Relaxed structures from a DFT study of Zr on In's site in InAl3As4 (P-43m)

They can include metastable forms and reference structures, such as a clean host or a free molecule. Learned potentials proposed many of the starting structures, and made any amorphous part.

A periodic cell (Al18As24In5Zr, charge +1), relaxed in r2SCAN with forces of up to 0.14 eV/Å left:
48
Lattice="-5.7807 -5.7807 5.7807 -5.7807 5.7807 5.7807 -5.7807 0 -11.5614" pbc="T T T"
As -7.283 1.508 -7.279
Al -8.642 -2.866 -5.803
In -5.775 -0.003 -5.779
Al -8.656 2.88 -5.756
As -10.048 -4.264 -4.271
As -7.278 -1.504 -4.276
As -10.05 1.496 -4.275
Al -11.58 -2.865 -2.87
Al -8.663 -0.005 -2.89
Al -2.912 -0.017 -2.914
Al -11.529 2.879 -2.877
Al -5.783 2.883 -2.889
As -7.28 -4.27 -1.507
As -10.044 -1.508 -1.508
As -4.283 -1.504 -1.51
As -13.055 1.508 -1.507
As -7.287 1.504 -1.507
As -10.048 4.28 -1.501
Al -8.669 -2.898 -0.002
In -11.546 -0.004 -0.005
In -5.788 -0.001 -0.006
Al -8.67 2.884 -0.002
As -10.058 -4.27 1.5
As -13.054 -1.5 1.502
As -7.29 -1.504 1.498
As -10.053 1.502 1.5
As -4.285 1.509 1.504
As -7.289 4.283 1.492
Al -5.76 -2.867 2.863
Al -14.426 -0.016 2.907
Al -8.675 -0.006 2.882
Al -2.909 0.027 2.908
Al -11.558 2.883 2.881
Al -5.814 2.88 2.872
As -7.29 -4.266 4.265
As -10.057 -1.508 4.266
As -4.273 -1.501 4.273
As -7.29 1.494 4.27
As -4.28 4.277 4.274
Zr -5.784 -5.768 5.784
Al -8.695 -2.867 5.798
In -11.56 -0.005 5.766
In -5.778 0.01 5.776
Al -8.685 2.878 5.75
As -7.286 -1.495 7.283
As -10.059 1.505 7.273
As -7.288 4.272 7.286
Al -8.653 0.029 8.65

A periodic cell (Al18As24In5Zr, charge -1, atomic moments summing to 1.2 μB), relaxed in r2SCAN with forces of up to 0.13 eV/Å left:
48
Lattice="-5.7807 -5.7807 5.7807 -5.7807 5.7807 5.7807 -5.7807 0 -11.5614" pbc="T T T"
Zr -5.787 0.004 -11.553
As -7.281 1.504 -7.311
Al -8.658 -2.884 -5.772
In -5.773 0.007 -5.818
Al -8.664 2.888 -5.808
As -10.022 -4.25 -4.255
As -7.26 -1.484 -4.287
As -10.058 1.511 -4.287
Al -11.535 -2.878 -2.894
Al -5.779 -2.886 -2.891
Al -14.441 -0.017 -2.898
Al -8.669 0.006 -2.907
Al -2.896 0.019 -2.904
Al -11.576 2.88 -2.888
Al -5.783 2.889 -2.898
As -7.272 -4.272 -1.489
As -10.049 -1.479 -1.493
As -4.265 -1.511 -1.519
As -13.063 1.493 -1.495
As -7.284 1.501 -1.508
As -10.041 4.27 -1.518
Al -8.669 -2.883 -0.003
In -11.567 -0.002 0.016
In -5.763 0 -0.015
Al -8.671 2.889 -0.004
As -10.067 -4.274 1.482
As -13.071 -1.51 1.515
As -7.284 -1.484 1.486
As -1.537 -1.533 1.535
As -10.054 1.506 1.509
As -4.269 1.502 1.495
As -7.301 4.272 1.505
Al -5.798 -2.888 2.885
Al -14.438 0.02 2.895
Al -8.664 0.006 2.895
Al -2.909 -0.02 2.898
Al -5.764 2.892 2.883
As -7.314 -4.254 4.251
As -10.075 -1.487 4.268
As -4.289 -1.515 4.288
As -7.283 1.513 4.279
Al -8.677 -2.879 5.758
In -11.566 -0.001 5.799
In -5.783 -0.002 5.778
Al -8.678 2.882 5.799
As -7.277 -1.512 7.275
As -10.062 1.497 7.295
As -10.037 -1.516 10.036

A periodic cell (Al18As24In5Zr, charge -3, atomic moments summing to 1 μB), relaxed in r2SCAN with forces of up to 0.17 eV/Å left:
48
Lattice="-5.7807 -5.7807 5.7807 -5.7807 5.7807 5.7807 -5.7807 0 -11.5614" pbc="T T T"
Al -8.581 -0.004 -8.746
As -7.218 1.456 -7.28
As -10.005 4.017 -7.315
Al -9.181 -3.425 -6.191
Al -8.633 2.778 -5.779
In -11.581 -0.103 -5.721
In -5.819 -0.1 -5.718
As -7.407 -1.626 -4.361
As -12.883 4.432 -4.433
As -10.022 1.453 -4.267
As -10.021 -4.237 -4.044
Al -11.488 2.974 -2.985
Al -11.626 -2.825 -2.899
Al -5.818 -2.808 -2.93
Al -8.609 -0.055 -2.914
Al -2.882 0.048 -2.905
Al -14.941 0.405 -2.336
As -12.923 1.609 -1.57
As -7.222 -4.246 -1.462
As -10.068 -1.476 -1.494
As -4.228 -1.508 -1.548
As -7.267 1.519 -1.524
As -9.999 4.277 -1.48
Zr -16.982 0.244 -0.262
In -5.75 -0.015 -0.05
Al -8.675 -2.856 -0.013
In -11.564 0.059 -0.015
Al -8.637 2.891 0.014
As -4.238 1.484 1.437
As -10.064 -4.267 1.465
As -13.073 -1.482 1.486
As -7.287 -1.464 1.471
As -10.052 1.539 1.531
As -7.243 4.28 1.527
Al -11.549 -2.863 2.868
Al -5.763 -2.872 2.891
Al -8.673 0.007 2.887
Al -5.762 2.786 2.875
Al -14.406 0.026 2.968
As -7.319 -4.201 4.213
As -4.264 -1.432 4.192
As -10.05 -1.494 4.281
As -7.272 1.456 4.294
Al -8.596 -2.836 5.807
In -11.499 0.033 5.826
Al -8.564 2.962 5.777
As -10.017 1.613 7.243
As -7.411 -1.395 7.407

A periodic cell (Al18As24In5Zr, charge -3, atomic moments summing to 1.6 μB), relaxed in r2SCAN with forces of up to 0.14 eV/Å left:
48
Lattice="-5.7807 -5.7807 5.7807 -5.7807 5.7807 5.7807 -5.7807 0 -11.5614" pbc="T T T"
As -7.103 -1.325 -10.216
As -7.284 1.485 -7.285
Zr -11.196 -5.452 -5.981
Al -8.833 -3.05 -5.829
In -5.793 -0.029 -5.79
Al -8.68 2.835 -5.788
As -7.34 -1.552 -4.34
As -10.061 1.478 -4.272
As -9.987 -4.169 -4.003
Al -11.571 2.95 -2.961
Al -5.807 -2.879 -2.912
Al -8.667 -0.021 -2.912
Al -2.901 0.023 -2.912
Al -11.62 -2.815 -2.827
Al -14.589 0.042 -2.75
As -7.251 -4.27 -1.467
As -10.061 -1.454 -1.458
As -4.264 -1.517 -1.549
As -13.049 1.546 -1.537
As -7.276 1.503 -1.533
As -10.036 4.241 -1.486
Al -8.666 -2.874 0.004
In -5.763 -0.01 -0.042
In -11.584 0.06 0
Al -8.649 2.869 0.001
As -10.07 -4.271 1.468
As -13.091 -1.489 1.489
As -7.258 -1.495 1.497
As -10.052 1.519 1.516
As -4.262 1.479 1.463
As -7.265 4.284 1.495
Al -2.828 -0.033 2.816
Al -11.568 -2.882 2.856
Al -5.767 -2.945 2.926
Al -8.665 -0.002 2.881
Al -5.78 2.823 2.855
Al -14.44 -0.01 2.963
As -7.362 -4.239 4.23
As -4.254 -1.505 4.232
As -4.273 4.121 4.236
As -10.081 -1.482 4.256
As -7.285 1.484 4.274
Al -8.684 -2.864 5.771
In -5.776 -0.052 5.769
In -11.509 0.049 5.815
Al -8.581 2.977 5.782
As -7.349 -1.449 7.325
As -9.998 1.566 7.271

A periodic cell (Al18As24In5Zr, charge -2, atomic moments summing to 0.6 μB), relaxed in r2SCAN with forces of up to 0.15 eV/Å left:
48
Lattice="-5.7807 -5.7807 5.7807 -5.7807 5.7807 5.7807 -5.7807 0 -11.5614" pbc="T T T"
Al -8.623 -0.019 -8.715
As -7.24 1.449 -7.271
Al -9.026 -3.38 -6.158
Al -8.623 2.798 -5.782
In -11.596 -0.083 -5.708
In -5.808 -0.097 -5.73
As -7.408 -1.633 -4.376
As -10.015 1.467 -4.288
As -10.058 -4.218 -4.046
Al -11.457 2.997 -3.004
Al -5.813 -2.825 -2.94
Al -8.625 -0.054 -2.928
Al -2.866 0.039 -2.889
Al -11.661 -2.803 -2.85
Al -14.826 0.393 -2.361
As -4.246 -1.502 -1.553
As -12.845 1.606 -1.579
As -7.206 -4.253 -1.466
As -10.059 -1.483 -1.493
As -7.267 1.508 -1.547
As -9.985 4.302 -1.5
Zr -16.96 0.199 -0.19
In -5.755 -0.004 -0.062
Al -8.682 -2.885 -0.025
In -11.523 0.053 -0.008
Al -8.635 2.891 -0.015
As -7.327 -1.439 1.438
As -10.06 -4.282 1.479
As -13.061 -1.468 1.472
As -10.04 1.548 1.515
As -4.256 1.472 1.453
As -7.25 4.281 1.507
Al -5.819 -2.815 2.836
Al -11.551 -2.869 2.861
Al -8.688 0.015 2.888
Al -5.802 2.776 2.857
Al -14.383 0.037 2.951
As -7.268 -4.209 4.242
As -4.298 -1.47 4.221
As -10.05 -1.506 4.271
As -7.288 1.452 4.297
As -4.278 4.032 4.262
Al -8.623 -2.849 5.818
In -11.483 0.023 5.823
Al -8.606 2.942 5.776
As -7.15 4.409 7.144
As -10.041 1.61 7.281
As -7.438 -1.391 7.429

A periodic cell (Al18As24In5Zr, charge -2, atomic moments summing to 1.3 μB), relaxed in r2SCAN with forces of up to 0.13 eV/Å left:
48
Lattice="-5.7807 -5.7807 5.7807 -5.7807 5.7807 5.7807 -5.7807 0 -11.5614" pbc="T T T"
As -7.328 -1.538 -10.008
As -10.057 -1.489 -7.279
As -7.264 1.502 -7.305
Al -8.675 -2.894 -5.778
In -5.757 0.009 -5.802
Al -8.654 2.881 -5.812
As -10.045 -4.272 -4.289
As -13.047 -1.486 -4.291
As -7.271 -1.48 -4.295
As -10.044 1.516 -4.279
Al -11.537 -2.896 -2.921
Al -5.767 -2.855 -2.904
Al -14.443 0.01 -2.894
Al -8.653 0.017 -2.898
Al -2.884 0.035 -2.904
Al -11.568 2.877 -2.884
As -7.269 -4.24 -1.505
As -15.79 -1.519 -1.542
As -10.052 -1.481 -1.517
As -4.243 -1.507 -1.519
As -13.059 1.495 -1.492
As -7.269 1.53 -1.513
As -10.038 4.282 -1.527
Al -8.659 -2.841 -0.011
In -11.553 -0.003 0.006
In -5.754 0.002 -0.035
Al -8.661 2.919 -0.007
As -10.054 -4.244 1.478
As -13.071 -1.499 1.501
As -7.26 -1.473 1.483
As -10.045 1.522 1.498
As -4.258 1.508 1.472
As -7.286 4.283 1.511
Al -11.553 -2.853 2.876
Al -5.785 -2.879 2.901
Al -14.438 0.04 2.882
Al -8.656 0.01 2.88
Al -2.888 0.014 2.885
Al -5.744 2.892 2.875
As -7.295 -4.245 4.25
As -10.058 -1.474 4.271
As -7.284 1.529 4.265
Al -8.647 -2.87 5.756
In -11.575 0.004 5.778
In -5.777 0.026 5.769
Al -8.674 2.876 5.806
Zr -5.806 5.741 5.773
As -10.076 1.497 7.293

A periodic cell (Al18As24In5Zr, atomic moments summing to 0.6 μB), relaxed in r2SCAN with forces of up to 0.15 eV/Å left:
48
Lattice="-5.7807 -5.7807 5.7807 -5.7807 5.7807 5.7807 -5.7807 0 -11.5614" pbc="T T T"
As -7.263 1.493 -7.295
As -10.052 4.235 -7.286
Al -8.64 -2.858 -5.787
In -5.753 0.003 -5.79
Al -8.653 2.863 -5.786
As -10.035 -4.23 -4.277
As -7.262 -1.481 -4.279
As -10.047 1.493 -4.274
Al -11.558 -2.866 -2.882
Al -5.778 -2.886 -2.898
Al -8.663 0 -2.888
Al -2.89 0.005 -2.889
Al -11.554 2.868 -2.88
As -7.288 -4.266 -1.511
As -10.051 -1.492 -1.497
As -4.268 -1.514 -1.51
As -13.067 1.497 -1.497
As -7.282 1.509 -1.505
As -10.044 4.274 -1.517
Al -8.669 -2.886 -0.003
In -11.562 -0.002 0.006
In -5.772 -0.001 -0.017
Al -8.669 2.892 -0.002
As -10.05 -4.267 1.503
As -13.068 -1.511 1.502
As -7.285 -1.489 1.488
As -10.058 1.51 1.5
As -4.273 1.499 1.493
As -7.293 4.277 1.507
Al -11.563 -2.888 2.889
Al -5.783 -2.869 2.874
Al -14.447 0.004 2.881
Al -8.675 0.001 2.88
Al -2.885 0.001 2.885
Al -5.787 2.872 2.876
As -7.303 -4.232 4.272
As -10.074 -1.484 4.268
As -4.268 -1.498 4.268
As -7.292 1.493 4.269
Zr -5.785 -5.773 5.786
Al -8.698 -2.858 5.779
In -11.582 0.002 5.778
In -5.779 0.001 5.776
Al -8.688 2.86 5.781
As -7.292 -1.492 7.287
As -10.078 1.49 7.289
As -7.296 4.229 7.289
Al -8.678 0.001 8.674

A periodic cell (Al36As48In11Zr, charge +1), relaxed in r2SCAN:
96
Lattice="5.7807 11.5614 5.7807 5.7807 5.7807 -11.5614 -5.7807 11.5614 -5.7807" pbc="T T T"
Al 2.897 11.548 -14.444
Al 0.025 14.434 -14.429
As 1.504 15.839 -13.052
In 0.003 11.574 -11.557
Al 2.894 14.449 -11.553
In -0.003 17.351 -11.552
Al 2.887 20.228 -11.556
Zr 5.783 28.892 -11.557
Al 2.877 8.687 -11.533
As 4.277 10.072 -10.058
As 1.509 13.071 -10.05
As -1.504 15.838 -10.057
As 4.277 15.84 -10.058
As 4.28 21.615 -10.06
As 1.508 18.848 -10.049
Al 2.869 5.806 -8.653
Al -0.008 8.682 -8.662
Al 5.755 8.688 -8.656
Al -2.873 11.586 -8.692
Al 2.886 11.562 -8.666
Al 5.775 14.448 -8.674
Al 0.007 14.46 -8.673
Al 2.889 17.336 -8.669
Al 5.779 20.229 -8.667
Al 2.894 23.113 -8.674
As 4.265 7.295 -7.281
As 1.504 10.057 -7.284
As 7.282 10.05 -7.285
As -1.502 13.076 -7.295
As 4.266 13.075 -7.291
As 1.504 15.84 -7.28
As 7.272 15.84 -7.285
As 4.262 18.857 -7.29
As 1.502 21.622 -7.287
As 7.287 21.61 -7.279
As 4.271 24.63 -7.293
Al 2.897 2.901 -5.787
In 0.004 5.793 -5.777
Al -2.869 8.654 -5.755
Al 2.887 8.679 -5.771
In 0.009 11.571 -5.784
In 5.774 11.57 -5.787
Al 8.648 14.434 -5.802
Al -2.876 14.469 -5.804
Al 2.888 14.453 -5.777
In -0.007 17.35 -5.787
In 5.767 17.354 -5.782
Al 2.883 20.237 -5.781
As 1.51 7.29 -4.271
As -1.491 10.059 -4.277
As 4.281 10.06 -4.277
As -4.284 13.062 -4.283
As 1.511 13.067 -4.271
As 7.289 13.067 -4.272
As -1.505 15.832 -4.278
As 4.274 15.842 -4.278
As 10.059 15.841 -4.276
As 1.508 18.848 -4.271
As 7.274 18.857 -4.268
As 4.271 21.625 -4.28
Al 0.028 2.907 -2.903
Al 2.895 5.781 -2.894
Al 0.007 8.669 -2.886
Al 5.782 8.672 -2.892
Al -2.872 11.536 -2.871
Al 2.891 11.555 -2.891
Al 0.004 14.447 -2.892
Al 5.778 14.457 -2.896
Al 2.886 17.333 -2.886
Al -0.024 20.214 -2.912
As 1.503 4.29 -1.503
As -1.515 7.296 -1.514
As 4.269 7.294 -1.514
As 1.504 10.058 -1.503
As -1.512 13.074 -1.511
As 4.269 13.075 -1.518
As 1.502 15.834 -1.501
As 7.281 15.843 -1.509
As -1.517 18.843 -1.515
As 4.268 18.849 -1.508
As 1.502 21.622 -1.502
In -0.003 5.803 -0.003
Al 2.886 8.667 -0.005
In -0.001 11.562 -0.001
In 5.778 11.573 -0.014
Al 2.892 14.448 0
In -0.001 17.344 -0.001
As 1.509 7.29 1.511
As 4.276 10.06 1.491
As 1.509 13.071 1.511
As 7.292 13.075 1.494
As 4.281 15.83 1.507
As 1.513 18.84 1.513
Al 2.882 5.767 2.883
Al 2.873 11.537 2.874
As 4.288 13.057 4.288

A periodic cell (Al36As48In11Zr, charge -1, atomic moments summing to 1.1 μB), relaxed in r2SCAN:
96
Lattice="5.7807 11.5614 5.7807 5.7807 5.7807 -11.5614 -5.7807 11.5614 -5.7807" pbc="T T T"
As 1.529 18.875 -15.811
Al 2.89 17.351 -14.449
Al 2.896 23.121 -14.443
As 4.267 13.07 -13.072
As 1.499 15.835 -13.068
As 4.274 18.857 -13.066
As 4.266 24.641 -13.072
Zr 5.773 5.823 -11.565
In -0.006 11.567 -11.561
Al 2.885 14.453 -11.563
In -0.005 17.351 -11.573
In 5.778 17.352 -11.562
Al 2.891 20.238 -11.556
In 5.779 23.147 -11.559
As 4.275 10.052 -10.056
As 1.511 13.066 -10.054
As 7.288 13.064 -10.052
As -1.501 15.839 -10.061
As 4.281 15.834 -10.06
As 1.508 18.848 -10.052
As 7.281 18.847 -10.057
As 4.279 21.627 -10.056
As 7.29 24.639 -10.047
Al 5.796 8.673 -8.66
Al 2.89 11.55 -8.673
Al -0.004 14.443 -8.673
Al 5.786 14.452 -8.663
Al 2.893 17.333 -8.672
Al 8.668 17.346 -8.67
Al 5.783 20.236 -8.672
Al 2.886 23.118 -8.662
Al 8.663 23.119 -8.674
Al 5.754 26.007 -8.67
As 4.259 7.291 -7.299
As 1.499 10.058 -7.28
As 7.281 10.073 -7.267
As -1.521 13.072 -7.299
As 4.265 13.07 -7.291
As 1.502 15.831 -7.289
As 7.289 15.832 -7.277
As 4.273 18.85 -7.295
As 10.023 18.879 -7.314
As 1.499 21.615 -7.276
As 7.275 21.631 -7.285
As 4.26 24.626 -7.275
In -0.006 5.785 -5.781
Al 2.884 8.662 -5.781
In -0.014 11.571 -5.783
In 5.772 11.572 -5.768
Al -2.881 14.454 -5.762
Al 2.89 14.451 -5.777
In 0.011 17.354 -5.787
In 5.791 17.35 -5.779
Al 2.901 20.233 -5.778
Al 8.66 20.235 -5.79
Al 8.674 14.447 -5.749
As 1.504 7.285 -4.267
As 4.27 10.05 -4.278
As -1.509 10.055 -4.279
As 1.506 13.067 -4.269
As 7.274 13.063 -4.257
As 4.282 15.836 -4.278
As 10.062 15.827 -4.275
As -1.488 15.855 -4.278
As 1.519 18.844 -4.282
As 7.299 18.845 -4.265
As 4.293 21.615 -4.281
Al 2.887 5.769 -2.888
Al -0.004 8.673 -2.893
Al 5.78 8.67 -2.888
Al 2.887 11.551 -2.886
Al 0.002 14.458 -2.886
Al 5.778 14.452 -2.876
Al 2.896 17.338 -2.89
Al 8.673 17.303 -2.892
Al 0.027 20.228 -2.881
Al 5.789 20.223 -2.893
Al 2.885 23.085 -2.884
As 1.504 4.27 -1.503
As 4.267 7.289 -1.512
As 1.5 10.053 -1.497
As 4.262 13.068 -1.504
As 1.502 15.846 -1.498
As 7.275 15.834 -1.483
As 4.281 18.846 -1.515
As 1.502 21.608 -1.494
In -0.003 5.778 -0.001
Al 2.895 8.671 0.009
In 5.779 11.569 0.013
Al 8.663 14.442 0.013
Al 2.885 14.455 0.007
Al 2.887 20.227 -0.02
As 4.281 10.052 1.511
As 7.292 13.064 1.521
As 4.271 15.849 1.499
Al 5.767 14.453 2.884

A periodic cell (Al36As48In11Zr, atomic moments summing to 0.6 μB), relaxed in r2SCAN:
96
Lattice="5.7807 11.5614 5.7807 5.7807 5.7807 -11.5614 -5.7807 11.5614 -5.7807" pbc="T T T"
As 1.536 18.843 -15.804
Al 2.916 17.33 -14.424
Al 2.891 23.113 -14.45
As 1.502 15.834 -13.057
As 4.269 24.633 -13.071
Zr 5.783 5.808 -11.555
In 0.007 11.569 -11.567
Al 2.889 14.447 -11.557
In -0.004 17.351 -11.564
Al 2.891 20.23 -11.554
In 5.778 23.128 -11.561
As 4.282 10.053 -10.064
As -1.502 15.839 -10.059
As 4.28 15.834 -10.061
As 1.508 18.845 -10.051
As 7.276 18.85 -10.062
As 4.276 21.62 -10.055
As 7.286 24.631 -10.052
As 1.509 13.067 -10.049
As 7.29 13.066 -10.05
Al 0.003 8.671 -8.671
Al 5.777 8.67 -8.661
Al 2.891 11.55 -8.674
Al 5.778 14.446 -8.669
Al 0.002 14.453 -8.671
Al 2.89 17.331 -8.673
Al 8.647 17.331 -8.693
Al 0.001 20.231 -8.671
Al 5.778 20.229 -8.671
Al 2.889 23.116 -8.666
Al 8.667 23.113 -8.672
Al 5.776 26.008 -8.666
As 4.257 7.289 -7.29
As 1.502 10.057 -7.283
As 7.283 10.054 -7.279
As -1.512 13.07 -7.301
As 4.263 13.068 -7.293
As 1.503 15.837 -7.281
As 7.277 15.834 -7.284
As 4.267 18.847 -7.295
As 10.029 18.839 -7.311
As 1.5 21.616 -7.281
As 7.286 21.611 -7.286
As 4.266 24.632 -7.284
Al 2.887 2.891 -5.774
In -0.009 5.789 -5.77
Al 2.887 8.672 -5.776
In -0.003 11.57 -5.784
In 5.777 11.571 -5.781
Al 2.889 14.449 -5.777
Al 8.667 14.447 -5.776
Al -2.882 14.451 -5.781
In 5.778 17.349 -5.78
In -0.001 17.351 -5.784
Al 2.891 20.229 -5.783
Al 8.663 20.228 -5.774
As 1.511 7.284 -4.269
As -1.497 10.055 -4.278
As 4.279 10.057 -4.278
As 1.509 13.065 -4.271
As 7.285 13.068 -4.267
As -1.499 15.836 -4.278
As 4.277 15.837 -4.278
As 10.048 15.846 -4.266
As 1.511 18.848 -4.273
As 7.286 18.845 -4.265
As 4.293 21.613 -4.296
Al 2.887 5.768 -2.887
Al 0.003 8.666 -2.891
Al 2.887 11.549 -2.889
Al 0.005 14.449 -2.888
Al 5.774 14.448 -2.886
Al 2.893 17.336 -2.888
Al 8.647 17.322 -2.869
Al 0.001 20.229 -2.891
Al 2.908 23.105 -2.911
As 1.497 4.271 -1.498
As -1.516 7.291 -1.515
As 4.267 7.288 -1.515
As 1.5 10.052 -1.5
As -1.501 13.076 -1.499
As 4.263 13.065 -1.511
As 1.505 15.839 -1.502
As 7.261 15.831 -1.484
As 4.274 18.852 -1.511
As 1.51 21.628 -1.51
In -0.003 5.793 -0.002
Al 2.89 8.665 0
In -0.002 11.563 -0.001
In 5.778 11.568 0.001
Al 2.887 14.447 0.002
Al 2.892 20.228 0
As 4.275 10.053 1.497
As 7.294 13.064 1.508
As 4.272 15.831 1.508
Al 5.784 14.448 2.885

A periodic cell (Al18As24In5Zr, charge +1), relaxed in HSE06:
48
Lattice="-5.7807 -5.7807 5.7807 -5.7807 5.7807 5.7807 -5.7807 0 -11.5614" pbc="T T T"
As -7.285 1.508 -7.278
Zr -11.564 -5.762 -5.775
Al -8.649 -2.872 -5.806
In -5.776 -0.001 -5.777
Al -8.661 2.885 -5.757
As -10.061 -4.273 -4.282
As -7.283 -1.509 -4.278
As -10.052 1.498 -4.277
Al -11.583 -2.871 -2.876
Al -8.666 -0.005 -2.893
Al -2.904 -0.016 -2.908
Al -11.529 2.884 -2.882
Al -5.782 2.883 -2.889
As -7.286 -4.273 -1.512
As -10.048 -1.511 -1.511
As -4.281 -1.504 -1.511
As -13.054 1.509 -1.511
As -7.287 1.502 -1.509
As -10.05 4.281 -1.501
Al -8.668 -2.898 -0.003
In -11.546 -0.002 -0.006
In -5.788 -0.003 -0.005
Al -8.67 2.883 -0.003
As -10.053 -4.272 1.505
As -13.054 -1.502 1.502
As -7.289 -1.509 1.503
As -10.051 1.502 1.503
As -4.287 1.509 1.505
As -7.288 4.282 1.492
Al -5.759 -2.872 2.869
Al -14.434 -0.016 2.899
Al -8.673 -0.005 2.885
Al -2.902 0.027 2.9
Al -11.56 2.883 2.881
Al -5.811 2.887 2.875
As -7.278 -4.275 4.278
As -10.054 -1.512 4.27
As -4.27 -1.496 4.27
As -7.287 1.499 4.269
As -4.293 4.29 4.29
Al -8.689 -2.872 5.801
In -11.56 -0.003 5.766
In -5.779 0.007 5.776
Al -8.681 2.882 5.752
As -7.288 -1.492 7.285
As -10.056 1.506 7.275
As -7.274 4.283 7.272
Al -8.659 0.026 8.657

A periodic cell (Al18As24In5Zr, charge -1, net moment 2 μB), relaxed in HSE06:
48
Lattice="-5.7807 -5.7807 5.7807 -5.7807 5.7807 5.7807 -5.7807 0 -11.5614" pbc="T T T"
As -7.274 1.494 -7.3
Zr -11.566 -5.767 -5.774
Al -8.671 -2.889 -5.768
In -5.764 -0.002 -5.811
Al -8.675 2.885 -5.818
As -10.033 -4.261 -4.262
As -7.271 -1.487 -4.287
As -10.051 1.51 -4.279
Al -11.544 -2.89 -2.907
Al -5.779 -2.876 -2.887
Al -14.447 -0.021 -2.889
Al -8.671 0.005 -2.897
Al -2.892 0.024 -2.901
Al -11.586 2.88 -2.895
As -7.28 -4.264 -1.494
As -10.064 -1.491 -1.502
As -4.253 -1.515 -1.512
As -13.066 1.491 -1.489
As -7.283 1.516 -1.517
As -10.044 4.263 -1.526
Al -8.668 -2.87 -0.003
In -11.567 -0.004 0.019
In -5.768 -0.003 -0.028
Al -8.669 2.897 -0.002
As -10.062 -4.265 1.483
As -13.082 -1.515 1.505
As -7.274 -1.485 1.496
As -1.519 -1.519 1.518
As -10.056 1.515 1.51
As -4.277 1.491 1.485
As -7.291 4.268 1.515
Al -11.56 -2.878 2.88
Al -5.796 -2.892 2.898
Al -14.446 0.023 2.888
Al -8.669 0.005 2.893
Al -2.893 -0.019 2.884
Al -5.755 2.885 2.89
As -7.306 -4.264 4.255
As -10.066 -1.491 4.281
As -4.28 -1.503 4.281
As -7.287 1.51 4.275
Al -8.666 -2.892 5.762
In -11.571 0 5.797
In -5.777 0.005 5.776
Al -8.668 2.88 5.812
As -7.277 -1.5 7.27
As -10.066 1.491 7.298
As -10.05 -1.509 10.044

A periodic cell (Al18As24In5Zr, net moment 1 μB), relaxed in HSE06 with forces of up to 0.11 eV/Å left:
48
Lattice="-5.7807 -5.7807 5.7807 -5.7807 5.7807 5.7807 -5.7807 0 -11.5614" pbc="T T T"
As -7.263 1.492 -7.3
As -10.052 4.237 -7.285
Al -8.642 -2.86 -5.788
In -5.753 0.004 -5.792
Al -8.651 2.866 -5.791
As -10.036 -4.232 -4.282
As -7.264 -1.482 -4.281
As -10.048 1.498 -4.28
Al -11.557 -2.869 -2.887
Al -5.779 -2.886 -2.898
Al -8.663 0.005 -2.893
Al -2.89 0.007 -2.887
Al -11.555 2.873 -2.886
As -7.292 -4.266 -1.514
As -10.05 -1.491 -1.502
As -4.271 -1.512 -1.509
As -13.066 1.499 -1.502
As -7.282 1.51 -1.507
As -10.044 4.275 -1.519
Al -8.669 -2.884 -0.004
In -11.56 -0.001 0.002
In -5.774 0 -0.014
Al -8.669 2.893 -0.003
As -10.049 -4.267 1.504
As -13.066 -1.509 1.498
As -7.288 -1.489 1.491
As -10.058 1.51 1.499
As -4.275 1.501 1.494
As -7.294 4.278 1.508
Al -11.563 -2.887 2.887
Al -5.785 -2.87 2.877
Al -14.449 0.006 2.876
Al -8.675 0.005 2.883
Al -2.884 -0.001 2.88
Al -5.787 2.875 2.878
As -7.305 -4.232 4.274
As -10.074 -1.485 4.269
As -4.269 -1.495 4.267
As -7.292 1.499 4.272
Zr -5.782 -5.771 5.78
Al -8.698 -2.859 5.78
In -11.583 0.003 5.777
In -5.779 0.002 5.775
Al -8.691 2.864 5.785
As -7.291 -1.492 7.286
As -10.079 1.489 7.293
As -7.293 4.235 7.282
Al -8.678 -0.001 8.675

A periodic cell (Al18As24In5Zr, charge -3, net moment 2 μB), relaxed in HSE06 with forces of up to 0.11 eV/Å left:
48
Lattice="-5.7807 -5.7807 5.7807 -5.7807 5.7807 5.7807 -5.7807 0 -11.5614" pbc="T T T"
Al -8.578 -0.007 -8.747
As -7.214 1.456 -7.283
As -10.001 4.017 -7.319
Al -9.201 -3.443 -6.204
Al -8.63 2.776 -5.778
In -11.581 -0.109 -5.717
In -5.82 -0.095 -5.714
As -7.411 -1.631 -4.365
As -12.878 4.433 -4.435
As -10.022 1.45 -4.266
As -10.024 -4.236 -4.046
Al -11.486 2.977 -2.985
Al -11.626 -2.818 -2.902
Al -5.819 -2.802 -2.932
Al -8.601 -0.055 -2.916
Al -2.878 0.05 -2.902
Al -14.953 0.409 -2.33
As -12.926 1.608 -1.571
As -7.218 -4.246 -1.462
As -10.066 -1.471 -1.493
As -4.231 -1.504 -1.546
As -7.266 1.52 -1.525
As -10.001 4.281 -1.475
Zr -16.991 0.224 -0.248
In -5.749 -0.008 -0.05
Al -8.676 -2.859 -0.014
In -11.565 0.059 -0.014
Al -8.636 2.891 0.015
As -4.232 1.484 1.437
As -10.064 -4.268 1.469
As -13.073 -1.483 1.485
As -7.291 -1.461 1.467
As -10.055 1.54 1.528
As -7.244 4.282 1.526
Al -11.55 -2.862 2.868
Al -5.767 -2.868 2.882
Al -8.674 0.013 2.888
Al -5.763 2.785 2.87
Al -14.404 0.027 2.967
As -7.309 -4.203 4.218
As -4.265 -1.436 4.194
As -10.048 -1.495 4.279
As -7.266 1.454 4.297
Al -8.589 -2.832 5.807
In -11.497 0.03 5.824
Al -8.56 2.966 5.776
As -10.013 1.612 7.242
As -7.42 -1.391 7.416
